Simulation summary

AuHf4C2S (P-6m2, No. 187), neutral Kr interstitial defect, vs. pure elements, 32 atoms/cell; hybrid DFT (HSE06) (remark: doubtful: it includes the strain energy of another functional's geometry); defect formation energy: 7.46 eV
RuRh2Pt (P4mm), (110) surface, 3.8 Å film; DFT (r2SCAN); surface energy: 2.58 J/m²
VY2PO8 (I-4m2, No. 119), Ge incorporated on the P sublattice, substituted fraction x = 1/4; DFT (PBEsol); net spin moment of the cell: 0.994 μB; largest spin moment on one atom: 0.115 μB
HfCo2Si2 (Fmmm, No. 69); DFT-LDA; density of states within about 0.4 eV of the Fermi level: 0.577 states/eV per atom